Computed values

the (11-20) Ba<sub>2</sub>PdAu<sub>6</sub>Si surface (#166) (thickness t = 9.9 Å) was studied in r²SCAN, where its avg. NN distance r<sub>NN</sub> equals 2.654 angstrom, its slab thickness d between the centres of the outermost atoms equals 9.287 angstrom and its minimum atomic pair distance r<sub>min</sub> equals 2.387 angstrom.
A (110) film of FeCoAl2 (about 8 Å thick, with Ni for the outermost Co) was studied in GGA-PBEsol, where its avg. NN distance r<sub>NN</sub> equals 2.439 angstrom, its thickness between the outermost atoms equals 6.232 angstrom and its distance from a substituent to the closest unsubstituted atom of the slab equals 2.421 angstrom.